Crystal, Symmetry, System, Method, Remark, Result
a-Al2O3 with an OH site density of 7.2 sites/nm², -, "reaction [C5HF6O2]* + MoCl5 → Cl* + [C5HF6O2]MoCl4 at a full inhibitor layer of hexafluoroacetylacetone (enol) (bound by Hhfac + OH* → C5HO2F6* + H2O; 2.7 per nm²), less one molecule per cell,, 1.11 nm² supercell", rev-vdW-DF2//r2SCAN+rVV10, "not checked against measurements; from a constrained structure, not a true saddle; one patch of a glass that a learned potential made; the slab has a lower form; the true top may be higher", transition-state energy referenced to the reactants at infinite separation 0.68 eV; activation energy Ea referenced to the adsorbed state 1.25 eV
gaseous GaF2(NH2), -, name: amidodifluorogallium, ωB97M-V//ωB97X-D3(BJ), -, "E(cation, optimized) − E(cation, neutral geometry) -0.60 eV"
amorphous In-Ga-Zn-O (In:Ga:Zn = 3:1:1), -, "O atom (neighbours Ga at 1.80 Å (which has 4 O), In at 2.06 Å (4 O), Zn at 2.06 Å (5 O); 3.22 Å from the defect) at an O vacancy (charge 0; the missing O was bonded to 3 In and 1 Ga; nearest metals Ga at 1.6 Å, In at 1.8 Å, In at 2.4 Å, In at 2.7 Å and In at 3.4 Å)", LAK ΔSCF on r2SCAN geometries, not checked against measurements; a learned potential made the glass, ΔBE(O 1s) relative to the O mean in the defect-free film -0.08 eV
InGaZnO4 (R3m) with Lu on 25% of the Zn sites (3.1×10²¹ cm⁻³), -, "crystal with Ga and Zn in separate layers, periodic array of neutral dopants, at the undoped r2SCAN lattice, no spin-orbit coupling", HSE06 on r2SCAN geometries, not checked against measurements, "relative band velocity at EF (doped/undoped, with the dopant-array band-folding correction) 1.04; spectral weight of the band crossing EF after unfolding 97 %; Lu character of the band at the Fermi surface 2.2 %; site-projected band weight at the Fermi surface (replaced atom, before doping) 2.0 %"
"4H-SiC:B (P63mc, [B] = 3.0×10²¹ cm⁻³, 6.25% of C sites)", -, "neutral impurity under periodic boundary conditions, cubic-like (k) site surrounded by 4 Si, site-symmetry group 3m, cell held at the undoped r2SCAN lattice, without spin-orbit coupling", HSE06 on r2SCAN geometries, not checked against measurements, calculated Eg (undoped host) 3.137 eV
iridium monosilicide, "Pnma, No. 62", "C_i migration, along the [001] axis of most rapid transport, exposed to CH4 and H2 at 1 bar each, treated as a dilute solid solution with no compound precipitation", r2SCAN+rVV10 + harmonic transition-state theory on rescaled r2SCAN geometries and vibrations, not checked against measurements, "log10 P (permeability in atoms/m/s, T = 100 °C) -39.3; log10 P (permeability in atoms/m/s, T = 400 °C) -9.4; log10 P (permeability in atoms/m/s, T = 800 °C) 4.8"
bare W(110) surface, -, "reaction SiH3(NiPr2) → SiH2(NiPr2)* + H* (SiH3(NiPr2) = (diisopropylamino)silane) at a full inhibitor layer of (dimethylamino)trimethylsilane (bound by SiMe3(NMe2) → SiC5H14N* + ½ H2; 2.0 per nm²), 1.48 nm² supercell", r2SCAN+rVV10, "an unconfirmed saddle; the inhibitors move aside, over an unknown barrier", partial charge of the reacting Si atom at the transition state from Bader analysis 1.44 e; partial charge of the reacting H atom at the transition state from Bader analysis -0.46 e
complex formation equilibrium C3H4N2 + [Ni(C3H4N2)(H2O)5]²⁺ ⇌ [Ni(C3H4N2)2(H2O)4]²⁺ + H2O in aqueous medium, -, "ligand, in any protonation state: pyrazole", ωB97M-V/C-PCM//B3LYP-D4 with no outer waters, the same calculation in ωB97M-V/SMD missed its lab check, common logarithm of the equilibrium binding constant at 25 °C 2.4
splitting of adsorbed CH3CH2CH2 into adsorbed CH3CH2CH and one hydrogen adatom on the silicon-terminated (210) face of TiSi (axis lengths b < c < a), -, -, RPBE//rev-vdW-DF2, not checked against measurements, reaction energy for separately adsorbed reactants and products -0.10 eV
gas-phase reaction Ni(thd)2 → Ni(thd) + thd, -, "thd: 2,2,6,6-tetramethyl-3,5-heptanedionato", a collision-limit estimate on r2SCAN-D4//PBE0-D3(BJ), not checked against measurements; a ground state's spin is unsure, "upper-bound log10 k(p→∞) at 200 °C, with k in s⁻¹ -22.9; upper-bound log10 k(p→∞) at 300 °C, with k in s⁻¹ -14.9; upper-bound log10 k(p→∞) at 400 °C, with k in s⁻¹ -9.2"
Cl-terminated Si(001)-(2×1) with rebonded SB steps, -, "reaction SiH4(g) + Cl* → H* + SiH3Cl(g) (exchange with a surface group; the two bonds swap partners) at a surface Si atom that is rebonded to a step, 4.73 nm² surface cell", transition-state theory on ωB97M-V//r2SCAN+rVV10 with a CCSD(T) cluster correction, not checked against measurements, "common logarithm of the barrier-crossing frequency per free site, in s⁻¹, from the gas at 1 Torr and 400 °C -8.6; common logarithm of the barrier-crossing frequency per free site, in s⁻¹, from the gas at 1 Torr and 600 °C -5.9; common logarithm of the barrier-crossing frequency per free site, in s⁻¹, from the gas at 1 Torr and 800 °C -4.1; common logarithm of the barrier-crossing frequency per free site, in s⁻¹, from the gas at 1 Torr and 1000 °C -2.8; log k (base 10, s⁻¹) referenced to the adsorbed state, T = 400 °C -1.5; log k (base 10, s⁻¹) referenced to the adsorbed state, T = 600 °C 1.6"
W(110)/a-SiO2/W(110) MIM structure with 1.8 added oxygen atoms per nm², -, Si atom (bonded to 4 O at 1.59 to 1.66 Å; 3.0 Å into the amorphous SiO2 from the electrode's outer plane) in a stack, r2SCAN ΔSCF, "atoms' shifts narrowly missed their lab check; one small model of the interface; the stack has a lower, rebuilt form; the shift's zero is unsure by a few tenths of an eV; the frozen core made Si's shifts 12% too large in test molecules", Si 2p CLS vs. mean BE in a-SiO2 at 3–5.5 Å from the metal 0.12 eV
SrVO3/t-PbTiO3 (P4mm)/SrVO3 (001) junction with VO2-terminated electrodes at zero bias (short circuit), -, "17 cation planes thick, ending in PbO, cubic perovskite SrVO3 strained to fit the film, abrupt single-domain model, at the interface that the polarization points toward", r2SCAN+rVV10, not checked against measurements, "interfacial O–V contact density (O in the film, V in the electrode) 6.6 per nm²; smallest interatomic separation between film-side O and electrode-side V 2.06 angstrom; avg. contact length, film O to electrode V 2.06 angstrom; interfacial Pb–V contact density (Pb in the film, V in the electrode) 26.6 per nm²; smallest interatomic separation between film-side Pb and electrode-side V 3.29 angstrom; avg. contact length, film Pb to electrode V 3.29 angstrom"
O in the symmetric tilt Σ3(111)/[1-10] GB of fcc Al, -, "X_Al substitutional at the GB, distance to GB plane 0.4 Å, one X atom per 0.83 nm²", r2SCAN, this method missed its lab check; the solute relaxes over 1 Å off that site, E_seg vs. interstitial solute in bulk Al (E_seg < 0: segregation favored) 0.63 eV
bare Rh(111), -, "C atom (in C2H5; bonded to 2 H and C, and to Rh of the surface) of the adsorbed product of the step ZnEt2 → ZnEt* + Et*, coverage 1.01 per nm²", r2SCAN on r2SCAN+rVV10 geometries, the product may have lower forms, "ground-state Bader charge of C -0.12 e; final-state Bader charge of C, including the core-hole charge -1.06 e; adsorbate Bader electron gain in the core-hole state (overstates charge transfer) 0.78"
Si(001) with an overlayer of Si4O5N2, -, "Si dangling bond (backed by three Si, a model of the Pb1 centre) with added OH (charge 0; 0.1 Å into the amorphous Si4O5N2 from the interface; nearest its centre are O at 0.5 Å, H at 1.0 Å and Si at 1.3 Å) in a stack", PBEsol on HSE06 geometries, atoms' shifts narrowly missed their lab check; one small model of the interface, initial-state shift in the 2p binding energy of one silicon atom caused by the defect centered 3.1 Å away 0.03 eV; initial-state shift in the 1s binding energy of one oxygen atom caused by the defect centered 3.1 Å away -0.05 eV; initial-state shift in the 1s binding energy of one nitrogen atom caused by the defect centered 3.2 Å away 0.05 eV; initial-state shift in the 2p binding energy of one silicon atom caused by the defect centered 3.2 Å away -0.08 eV; initial-state shift in the 1s binding energy of one oxygen atom caused by the defect centered 3.2 Å away 0.10 eV; initial-state shift in the 2p binding energy of one silicon atom caused by the defect centered 3.4 Å away 0.18 eV
amorphous HfO2 with 6.7 OH per nm², -, "inhibitor layer of pyrrole (bound by pyrrole + OH* → C4H4N* + H2O), 1.19 nm² cell", HSE06-D3(BJ)//r2SCAN+rVV10, r2SCAN+rVV10 missed its lab check on layers' densities and losses; one patch of a glass that a learned potential made; the full layer is unfavourable at 200 °C and 100 Pa, "saturation uptake per unit area, until sites run out or further molecules gain over 0.5 eV less than the first 3.3 molecules per nm²"
V_O–2H complex near the interface of a-Al2O3 on a-SiO2, -, "0.6 Å deep in a-Al2O3, measured from interface 1", r2SCAN, one site in one model; a lower structure may be missing; includes a wider rearrangement of the stack; not checked against measurements, "passivation energy gain relative to 2 free H atoms (positive = bound), for charge +2 both with and without the added atoms 5.82 eV"
a shorted capacitor of wurtzite AlN (0001) between Ti-ended TiN(111) electrodes, -, "12 cation planes thick, rock-salt TiN strained to fit the film, abrupt single-domain model", r2SCAN+rVV10, the same calculation in HSE06 missed its lab check; sensitive to spin, Schottky barrier for electrons ΦBn (P away from the contact) 2.11 eV; electron SBH at the interface on the head side of the polarization vector 2.49 eV; hole Schottky barrier height with polarization pointing away from the interface 2.82 eV; hole Schottky barrier height with polarization pointing toward the interface 2.45 eV
gas-phase reaction e + CH3CHF → CH3CH + F⁺ + 2e, -, parent molecule: 1-fluoroethyl radical, PBE0-D3(BJ)//ωB97X-D3(BJ), not checked against measurements; a ground state's spin is unsure, thermodynamic energy threshold E_thr at 0 K 22.59 eV
subsurface Cl interstitial at the Si-terminated CoSi2(111) surface, -, "2.0 Cl/nm², most stable site at depth ≤ 2.58 Å", BEEF-vdW on rescaled rev-vdW-DF2 geometries, "the same calculation in rev-vdW-DF2 missed its lab check on pure metals; the thin clean slab is slightly more stable with its upper planes slid; metastable, as a structure with a displaced host atom lies over 1 eV lower", "energy of absorption per Cl atom from HCl gas, releasing ½ H2 gas (negative for exothermic uptake) 5.48 eV; energy relative to the adsorbed state Cl* 6.41 eV"
amorphous In-Ga-Zn-O (In:Ga:Zn = 2:1:1), -, "In atom (neighbours O at 2.12, 2.16, 2.17 and 2.26 Å; nearest metal In at 3.16 Å; 1.87 Å from the defect) with the most spin in its sphere at an O vacancy (charge +1; the missing O was bonded to 2 In and 1 Ga; nearest metals In at 1.9 Å, Ga at 2.2 Å, In at 2.2 Å, Zn at 3.8 Å and In at 3.9 Å)", LAK on r2SCAN geometries, a learned potential made the glass; this form is never the stable one in HSE06, s contribution to the local spin moment in the PAW sphere 0.124 electrons; p-projected spin density integrated over the atomic PAW sphere 0.106 electrons; d-orbital spin population in the atom's PAW sphere -0.003 electrons
m-zirconia, -, "rhenium substitutional on zirconium, μ_tot(q = -1) = 2 μB, μ_tot(q = -2) = 1 μB, q = -1 in a metastable atomic configuration", r2SCAN + one-dimensional multiphonon theory with HSE06 coupling, "one charge is never the lowest (negative U); the spin is unsure; such values missed their lab check badly, and real capture can be far faster", "electron capture cross-section σn at 300 K via direct multiphonon emission, defect charge q = -1 before capture 6.1e-18 cm²"
free-standing 2H-MoTe2 monolayer with Rh at the Mo site, -, -, dielectric-dependent range-separated hybrid r2SCAN, such values missed their lab check, E(+/0) - E_VBM 0.63 eV; E_CBM - E(+/0) 1.27 eV; (+1/0) transition level referenced to vacuum -4.77 eV; E(0/-) - E_VBM 1.30 eV; E_CBM - E(0/-) 0.60 eV; (0/-1) transition level referenced to vacuum -4.10 eV